Compound	Case	Theory	Remark	Oxygen 1s core-level binding energy minus its mean value in the film without defects [eV]
InGaZnO4 with an amorphous structure	O atom (neighbours Ga at 1.91 Å (which has 4 O), In at 2.21 Å (4 O), In at 2.33 Å (6 O), In at 2.42 Å (6 O); 1.95 Å from the defect) at an O vacancy (charge +2; the missing O was bonded to 3 In and 1 Zn; nearest metals In at 2.2 Å, Zn at 2.3 Å, In at 2.4 Å, In at 2.6 Å and Ga at 3.1 Å)	r2SCAN ΔSCF	not checked against measurements; a learned potential made the glass; without the cell's charged background, about 0.2 eV higher per unit of positive charge	0.73
non-crystalline In–Ga–Zn oxide with [In]:[Ga]:[Zn] = 3:2:1	O atom (neighbours Ga at 1.92 Å (which has 3 O), In at 2.13 Å (6 O), In at 2.16 Å (5 O); 3.0 Å from the defect) at an O vacancy (charge 0; the missing O was bonded to 3 In and 1 Ga; nearest metals Ga at 1.4 Å, In at 1.8 Å, In at 2.3 Å, In at 2.9 Å and Ga at 3.7 Å)	r2SCAN ΔSCF	not checked against measurements; a learned potential made the glass; the structure isn't a minimum in HSE06	-0.19